{"formula": "rhombohedral Bi4Se3(0001)/tetragonal SnO2(101) stack", "xc": "r²SCAN+rVV10 with HSE06 band edges", "remark": "this method failed a lab check: a barrier's change between two metals on one substrate", "n-SBH [eV]": -0.0400, "p-SBH [eV]": 2.89}